| formula | space group | case | method | remark | result |
|---|---|---|---|---|---|
| sodium technetium oxide NaTcO3 | #11 | (100) face | r2SCAN | - | workfunction 2.15 eV |
| ordered BeGe0.5Si0.5N2 | #82 | - | r2SCAN | - | density ρ 4.15 g/cm^3; E_compound − E_competing phases 7 meV atom⁻¹; cohesive energy of the solid 5.49 eV/atom |
| Y-Ir-In compound Y3IrIn5 | #189 | - | r2SCAN | - | bulk modulus 78 GPa |
| thallium hafnium fluoride TlHfF7 | #4 | Ag_i defect | r2SCAN | in a cell of 18 atoms | binding energy of a single interstitial Ag atom -0.29 eV; ΔV on adding one Ag atom 22.5 Å³ |
| Sc8MgSiS10 | #2 | - | r2SCAN | - | modulus of elasticity in shear 53 GPa; Young modulus 129 GPa |
| Al2Hg3Mg2Li2S9 | #1 | - | r²SCAN+rVV10 | - | bulk modulus 55 GPa |
| Sc30FeGdTe16Se32 | #42 | - | r²SCAN+rVV10 | - | modulus of elasticity in shear 31 GPa; Young modulus 77 GPa |
| CuVMoO8Te | #14 | - | r2SCAN | - | computed band gap E_g 1.38 eV |